Computed values

With DD-PBE0, we obtain for a neutral F<sub>i</sub> center in rubidium nickel tribromide (P6<sub>3</sub>/mmc, hexagonal) (30-atom cell) (remark: not the ground state) a total spin magnetic moment of the cell of 11 μB.

With GGA-PBEsol, we obtain for the (001) surface of VOF (P41212) (4.6 Å film) an E<sub>vac</sub> − E<sub>F</sub> of 3.4 eV.

With r²SCAN, we obtain for Ru1 Sn1 (Cmmm, orthorhombic) a density of states within about 0.4 eV of the Fermi energy of 0.773 states/eV per atom, a degree of spin polarisation around E<sub>F</sub> of -48.99 % and a maximum local spin moment of 0.812 μB.

Calculations on Al3 Co1 Ir1 Ni1 (Amm2, orthorhombic) with BEEF-vdW yield a density of states within about 0.4 eV of the Fermi energy of 0.450 states/eV per atom, a degree of spin polarisation around E<sub>F</sub> of 1.10 % and a maximum local spin moment of 0.546 μB.

Calculations on a Eu1 Hg1 Pb1(10-10) slab (P6<sub>3</sub>mc, hexagonal) (17.2 Å film) with HSEsol yield an E<sub>vac</sub> − E<sub>F</sub> of 4.2 eV.

With PBEsol+SOC, we obtain for a CrB-type manganese monoboride(0 0 1) slab (8.8 Å film) an E<sub>vac</sub> − E<sub>F</sub> of 4.5 eV.

With optB86b-vdW+SOC, we obtain for a Co2 Cr1(0 1 0) slab (Cmcm, orthorhombic) (6.4 Å film) a theoretical bandgap of 0.0 eV.

With HSE06, we obtain for a neutral V<sub>Pt</sub> center in Al1 Pt1 Tc1 Ti1 (F-43m, cubic) (32-atom cell) a theoretical largest energy gap near the Fermi level of 0.482 eV and a theoretical E<sub>gap</sub> (HOMO-LUMO) of 0.000 eV.

Calculations on a neutral Rh-on-Fe antisite in BaFeRhP2 (I-4m2) (25-atom cell) with r²SCAN yield a density of states within about 0.4 eV of the Fermi energy of 0.456 states/eV per atom.

With GGA-PBEsol, we obtain for the (11-20) surface of PtBi2Se (R-3m) (4.0 Å film) a density of states within about 0.2 eV of the Fermi energy of 0.256 states/eV per atom.

With MACE-MPA-0 (machine-learned potential), we obtain for an Au1 Zr1(1 0 1) slab (P4/mmm, tetragonal) (9.8 Å film) a γ<sub>surf</sub> of 1.3 J m-2.

With r²SCAN, we obtain for ordered Sr<sub>0.5</sub>Ca<sub>0.5</sub>Co<sub>2</sub>Ga<sub>2</sub> (F222, orthorhombic) (remark: doubtful: the gap is so narrow that the bands may be crossed or inverted) a theoretical bandgap of 0.1 eV.

Calculations on C7 Nb4 Ta1 Ti2 (R-3m, rhombohedral) with MACE-MPA-0 (machine-learned potential) yield a compression modulus of 314 GPa.

With r²SCAN, we obtain for Fe9Co2Pt (P4/mmm) a density of states within about 0.4 eV of the Fermi energy of 0.425 states/eV per atom, a degree of spin polarisation around E<sub>F</sub> of -39.23 % and a maximum local spin moment of 2.923 μB.

Calculations on a 2D form of Hf1 S1 Se9 Sn4 with MGGAC yield an electron affinity χ of 5.5 eV.

Calculations on Mg4 Mn1 Ni7 (C222<sub>1</sub>, orthorhombic) (middle pair) with HISS yield a density of states within about 0.4 eV of the Fermi energy of 0.299 states/eV per atom and a maximum local spin moment of 4.017 μB.

Calculations on ordered PtS<sub>0.5</sub>Se<sub>0.75</sub>Te<sub>0.75</sub> (Cm, monoclinic) with r2SCAN+D3(BJ) yield a density of states within about 0.4 eV of the Fermi energy of 0.307 states/eV per atom.

With vdW-DF2, we obtain for As substituting for O in delafossite AgAlO2 (R-3m) (1 in 14) (remark: doubtful: it includes the strain energy of another functional's geometry) a ΔE<sub>sub</sub> of 7.5 eV.

Calculations on a C1 Hf6 N5(0 1 0) slab (Cmmm, orthorhombic) (20.4 Å film) with WC yield an E<sub>vac</sub> − E<sub>F</sub> of 2.1 eV.

With SOGGA, we obtain for the (010) surface of HfRh6Al5 (Cmmm) (6.3 Å film) (remark: doubtful: it includes the strain energy of another functional's geometry) a γ<sub>surf</sub> of 2.2 J m-2.

With GGA-PBEsol, we obtain for a (010) film of Mg2PtAg3O6 (about 14 Å thick ({11-20} on the underlying hexagonal axes), with Sr for the outermost Mg) an E<sub>vac</sub> − E<sub>F</sub> of 3.1 eV.

Calculations on an Ir<sub>Zn</sub> center in chalcopyrite-type zinc germanium diphosphide (1 in 8) with TM (remark: doubtful) yield a total spin magnetic moment of the cell of 0.177 μB and a maximum local spin moment of 0.048 μB.

With BLYP, we obtain for As3 Nb4 P3 Ta2 (P1, triclinic) a density of states within about 0.4 eV of the Fermi energy of 0.280 states/eV per atom.

Calculations on Bi1 O12 Sb3 W2 (Cm, monoclinic) with PET-OMAD-S (machine-learned potential) (remark: doubtful: the cell and its end members may not have kept one structure) yield a Bi<sub>2</sub>WO<sub>6</sub>–Sb<sub>2</sub>WO<sub>6</sub> mixing energy (C2/m endmembers as reference) of 5.304 meV per atom.

Calculations on a Pt1 Ru1 Sc1 Sn1(1 0 0) slab (I-4m2, tetragonal) (8.6 Å film) with r2SCAN+SOC yield an E<sub>vac</sub> − E<sub>F</sub> of 4.0 eV.

With HSE06, we obtain for W5Mo4 (I4/mmm) a density of states within about 0.2 eV of the Fermi energy of 0.368 states/eV per atom.

With HSE06, we obtain for a slab model of the (100) surface of Sc7 Y3 (about 8 Å thick ({110} on the underlying cubic axes), with Zr for the outermost Sc) an E<sub>vac</sub> − E<sub>F</sub> of 3.1 eV.

Calculations on the (11-20) surface of Ir3Co (P-6m2) (4.0 Å film) with PBEsol+SOC (remark: doubtful) yield an E<sub>vac</sub> − E<sub>F</sub> of 5.0 eV.

With MS-PBEl, we obtain for a neutral V<sub>Mo</sub> center (next to 4 Mo and 4 Ta) in Mo3 Ta5 (Pmm2, orthorhombic) (32-atom cell) a density of states within about 0.4 eV of the Fermi energy of 0.884 states/eV per atom.

Calculations on a neutral Al<sub>Ti</sub> center in Al5 Ni2 Ta1 Ti2 (P4/mbm, tetragonal) (40-atom cell, from the pure elements) with r²SCAN yield a formation energy E<sub>f</sub> of 0.6 eV.

Calculations on a Mn2 O6 Pb1(11-20) slab (P-31m, trigonal) (4.9 Å film) with LDA (remark: not the ground state) yield a density of states within about 0.2 eV of the Fermi energy of 0.487 states/eV per atom, a degree of spin polarisation around E<sub>F</sub> of 14.64 % and a maximum local spin moment of 1.414 μB.

Calculations on As1 Se2 (C2/m, monoclinic) with LDA (remark: doubtful: it includes the strain energy of another functional's geometry) yield a formation energy from the elements of 0.0 eV per atom.